Calculated properties

Crystal; Case; Functional; Remark; EB(Ir 4f7/2) (EF = 0, calibrated to one experimental line) [eV]; EB(Ir 4f7/2) − EB(substrate Ir 4f7/2) [eV]; Ir 4f7/2 XPS shift due to initial-state effects, measured from the substrate's own peak [eV]; Final-state contribution to the Ir 4f7/2 core-level shift relative to the substrate peak [eV]
bare Ir(111); "surface Ir atom (bonded to 9 Ir, and to Cl and Ti of the adsorbate; 0.1 Å above the adsorbate-free surface's top heavy atom) beside the adsorbed product of the step TiCl3* → TiCl2* + Cl* (earlier: TiCl4 dissociates at its bond to Cl), coverage 0.98 per nm²"; r2SCAN ΔSCF on r2SCAN+rVV10 geometries; "its lab check passed, but had no case like this; the product may have lower forms"; 60.48; -0.32; -0.31; -0.01